DFT results

At the N12 level, NaBaSeF [P4/nmm] (at the lattice parameters of NaBaTeF) shows a calculated smallest direct gap of 2.147 eV.
According to r²SCAN, CdHg$_{2}$Zn$_{2}$O$_{5}$ [R3m] (remark: without LO-TO splitting) has a top optical phonon of 580 cm⁻¹.